At the r2SCAN on HSE06 geometries level, a F_O-Zr_Hf pair in monoclinic hafnium oxide (charge 0, spin 1/2, on the O site with 3 Hf at a mean 2.08 Å, about C1 symmetry, nucleus: Hf with 7 O at 2.05 to 2.25 Å, 3.36 Å from the atom with the most spin) (remark: hardly checked against measurements for such a metal; the isotropic part lacks core polarization) shows an A_iso(¹⁷⁷Hf) of 13.8 MHz and a ¹⁷⁷Hf anisotropic hyperfine parameter b (A∥ = a + 2b) of -0.48 MHz.
According to DD-PBE0 on HSE06 geometries, a Ga_Hf-Sc_Hf pair in HZO (space group Pc, #7) (polar orthorhombic phase, Hf and Zr in alternate (001) planes, charge -1, spin 1/2, about C1 symmetry, nucleus: Hf with 7 O at 2.03 to 2.26 Å, 3.75 Å from the atom with the most spin) (remark: this charge is never the stable one; the isotropic part lacks core polarization) has an A_iso(¹⁷⁷Hf) of -3.63 MHz and a ¹⁷⁷Hf anisotropic hyperfine parameter b (A∥ = a + 2b) of 0.11 MHz.